Calculated properties

ωB97M-V//ωB97X-D3(BJ) predicts that the gas-phase dissociative ionization e⁻ + ZnMe2(NHMe2) → ZnMe(NHMe2) + CH3⁺ + 2 e⁻ (remark: not checked against measurements) has a thermochemical threshold energy at 0 K of 12.94 eV.
PBE0-D3(BJ)//ωB97X-D3(BJ) predicts that the gas-phase ion-pair formation e⁻ + GaH(OH2) → GaH⁻ + H2O⁺ + e⁻ (remark: not checked against measurements) has a thermochemical threshold energy at 0 K of 12.47 eV.
ωB97M-V//ωB97X-D3(BJ) predicts that the gas-phase dissociative ionization e⁻ + CF3SO3H → SO2(OH)⁺ + CF3 + 2 e⁻ (parent molecule: trifluoromethanesulfonic acid) (remark: not checked against measurements) has a thermochemical threshold energy at 0 K of 12.47 eV.
PBE0-D3(BJ)//ωB97X-D3(BJ) predicts that the gas-phase dissociative electron attachment e⁻ + CH2FCN → CH2CN + F⁻ (parent molecule: fluoroacetonitrile) (remark: not checked against measurements) has a thermochemical threshold energy at 0 K of 0.82 eV.
B2GP-PLYP-D3(BJ)//ωB97X-D3(BJ) gives the gas-phase dissociative electron attachment e⁻ + MoCl4(PMe3)2 → MoCl3(PMe3)2⁻ + Cl (remark: not checked against measurements) a thermochemical threshold energy at 0 K of 1.53 eV.
B2GP-PLYP-D3(BJ)//ωB97X-D3(BJ) gives electron-impact ion-pair formation from gas-phase Al(NH2)3 yielding Al(NH2)2⁺ and NH2⁻ (remark: not checked against measurements) a thermochemical threshold energy at 0 K of 10.51 eV.
PBE0-D3(BJ)//ωB97X-D3(BJ) gives the gas-phase dissociative ionization e⁻ + Pd(CO) → Pd⁺ + CO + 2 e⁻ (remark: not checked against measurements) a thermochemical threshold energy at 0 K of 10.26 eV.
PBE0-D3(BJ)//ωB97X-D3(BJ) gives the gas-phase dissociative electron attachment e⁻ + SiMe(NCO) → Si(NCO) + CH3⁻ (remark: not checked against measurements) a thermochemical threshold energy at 0 K of 3.09 eV.
CCSD(T)//ωB97X-D3(BJ) predicts that the electron-induced cleavage of a free CoH(CO) molecule into neutral CoH, the CO⁺ fragment ion and 2 outgoing electrons (remark: not checked against measurements; spin-contaminated) has a thermochemical threshold energy at 0 K of 15.58 eV.
CCSD(T)//ωB97X-D3(BJ) gives electron-impact dissociative attachment of InH(OH2) gas forming In(OH2) and H⁻ (remark: not checked against measurements) a thermochemical threshold energy at 0 K of 1.88 eV.
ωB97M-V//ωB97X-D3(BJ) gives the gas-phase dissociative electron attachment e⁻ + Zr(vinyl)4 → Zr(vinyl)3 + C2H3⁻ (remark: not checked against measurements) a thermochemical threshold energy at 0 K of 2.54 eV.
ωB97M-V//ωB97X-D3(BJ) predicts that electron-impact cracking of IrOI gas to IrI⁺ + O + 2e⁻ (remark: not checked against measurements; a ground state's spin is unsure; spin-contaminated) has a thermochemical threshold energy at 0 K of 13.25 eV.
B2GP-PLYP-D3(BJ)//ωB97X-D3(BJ) predicts that dissociative ionization of gaseous SnH2(PH3) into SnH(PH3) + H⁺ + 2 e⁻ by electron impact (remark: not checked against measurements) has a thermochemical threshold energy at 0 K of 16.16 eV.
CCSD(T)//ωB97X-D3(BJ) gives the gas-phase dissociative electron attachment e⁻ + GaMe(iPr) → GaMe + iPr⁻ (remark: not checked against measurements) a thermochemical threshold energy at 0 K of 1.26 eV.
ωB97M-V//ωB97X-D3(BJ) predicts that the gas-phase dissociative ionization e⁻ + HNiPr2 → NHiPr⁺ (rearranged) + iPr + 2 e⁻ (parent molecule: diisopropylamine) has a thermochemical threshold energy at 0 K of 8.18 eV.
B2GP-PLYP-D3(BJ)//ωB97X-D3(BJ) predicts that electron-impact dissociative attachment of TeO2(OH) gas forming TeO(OH) and O⁻ (remark: not checked against measurements) has a thermochemical threshold energy at 0 K of 1.02 eV.
B2GP-PLYP-D3(BJ)//ωB97X-D3(BJ) predicts that electron-impact dissociative attachment of MnBr(CO)2 gas forming Mn(CO)2 and Br⁻ (remark: not checked against measurements; spin-contaminated) has a thermochemical threshold energy at 0 K of 0.10 eV.
PBE0-D3(BJ)//ωB97X-D3(BJ) predicts that dissociative ionization of gaseous WH2F2 into WH2F + F⁺ + 2 e⁻ by electron impact (remark: not checked against measurements; a ground state's spin is unsure) has a thermochemical threshold energy at 0 K of 23.11 eV.
ωB97M-V//ωB97X-D3(BJ) predicts that the reaction TaCl5(py)(g) + e⁻ → TaCl4(py)(g) + Cl⁻(g) (py: pyridine) (remark: not checked against measurements) has a thermochemical threshold energy at 0 K of 0.03 eV.
B2GP-PLYP-D3(BJ)//ωB97X-D3(BJ) gives the gas-phase ion-pair formation e⁻ + Hf(NMe2)(OH) → Hf(OH)⁺ + NMe2⁻ + e⁻ (remark: not checked against measurements) a thermochemical threshold energy at 0 K of 10.01 eV.
r2SCAN-D4//ωB97X-D3(BJ) predicts that the gas-phase dissociative ionization e⁻ + PdCp(OH) → Pd(OH) + Cp⁺ + 2 e⁻ (remark: not checked against measurements; a ground state's spin is unsure) has a thermochemical threshold energy at 0 K of 10.77 eV.
r2SCAN-D4//ωB97X-D3(BJ) gives dissociative electron attachment to gas-phase Se(CF3)2 producing Se(CF3)⁻ and CF3 (remark: not checked against measurements) a thermochemical threshold energy at 0 K of -0.32 eV.
r2SCAN-D4//ωB97X-D3(BJ) predicts that the gas-phase dissociative electron attachment e⁻ + GeMe(OMe)2 → Ge(OMe)2 + CH3⁻ (remark: not checked against measurements) has a thermochemical threshold energy at 0 K of 1.09 eV.
PBE0-D3(BJ)//ωB97X-D3(BJ) gives the gas-phase dissociative ionization e⁻ + SiHMe2Cl → SiMe2Cl + H⁺ + 2 e⁻ (remark: not checked against measurements) a thermochemical threshold energy at 0 K of 17.39 eV.
CCSD(T)//ωB97X-D3(BJ) gives the gas-phase dissociative electron attachment e⁻ + ClF → Cl + F⁻ (remark: not checked against measurements) a thermochemical threshold energy at 0 K of -0.81 eV.
r2SCAN-D4//ωB97X-D3(BJ) predicts that the gas-phase dissociative electron attachment e⁻ + TaCl3(OMe) → TaCl3⁻ + OCH3 (remark: not checked against measurements; a ground state's spin is unsure) has a thermochemical threshold energy at 0 K of 3.14 eV.
CCSD(T)//ωB97X-D3(BJ) gives the gas-phase dissociative electron attachment e⁻ + Al(EtCp) → Al⁻ + EtCp (remark: not checked against measurements) a thermochemical threshold energy at 0 K of 3.52 eV.
CCSD(T)//ωB97X-D3(BJ) predicts that the gas-phase ion-pair formation e⁻ + BEt2Cl → BEt2⁺ + Cl⁻ + e⁻ (remark: not checked against measurements) has a thermochemical threshold energy at 0 K of 7.76 eV.
ωB97M-V//ωB97X-D3(BJ) gives dissociative ionization of gaseous Si(SiH3)Cl to SiCl⁺ + SiH3 + 2e⁻ by electron impact (remark: not checked against measurements) a thermochemical threshold energy at 0 K of 9.59 eV.
B2GP-PLYP-D3(BJ)//ωB97X-D3(BJ) predicts that the gas-phase ion-pair formation e⁻ + SrMe2 → SrMe⁺ + CH3⁻ + e⁻ (remark: not checked against measurements) has a thermochemical threshold energy at 0 K of 7.08 eV.
CCSD(T)//ωB97X-D3(BJ) predicts that the gas-phase dissociative electron attachment e⁻ + MoCl(NCMe) → Mo(NCMe) + Cl⁻ (NCMe: acetonitrile) (remark: not checked against measurements; a ground state's spin is unsure) has a thermochemical threshold energy at 0 K of 1.01 eV.
ωB97M-V//ωB97X-D3(BJ) gives the gas-phase dissociative electron attachment e⁻ + Cu(PMe3) → Cu⁻ + PMe3 (remark: not checked against measurements) a thermochemical threshold energy at 0 K of -0.31 eV.